The complex formed by a hydrogen interstitial and the oxygen self-interstitial in InGaZnO4 (IGZO) [P2/m] (no cation disorder, net spin moment 0 μB in charge state +1 and 1 μB in charge state 0, charge state +1 being a metastable configuration) was studied in DD-r²SCAN (remark: one charge is never the lowest (negative U)), where its transition level above valence band (+1/0) equals 2.70 eV and its transition level below conduction band (+1/0) equals 1.38 eV.

Within ωB97M(2)//PBE0-D3(BJ), the gas-phase reaction SiH3(iPr) → SiH4 + propene (remark: not checked against measurements) is found to have an activation enthalpy at 298 K (one step) of 338.2 kJ/mol.

a wurtzite-structured GaN(0001) thin film with titanium (0001) top and bottom electrodes shorted together (8 cation planes thick, hcp Ti strained to fit the film, single domain) was studied in r²SCAN+rVV10 (remark: not checked against measurements; an electrode reconstructed; an interface reacted; carriers spilled into the film in r2SCAN+rVV10, so barriers and fields reflect a pinned band edge, not the interface), where its out-of-plane polarization in the film's middle as a share of the bulk's equals 102 %.

subsurface H interstitial in Ir(111) (least strongly bound atom of the H adlayer (10.3 nm⁻², 6 per cell), lowest-energy site at a depth of 2.15 to 4.3 Å, other adatoms remaining on the surface) was studied in r²SCAN+rVV10 on rescaled rev-vdW-DF2 geometries (remark: the same calculation in rev-vdW-DF2 missed its lab check on pure metals), where its energy relative to H on the surface equals 1.49 eV.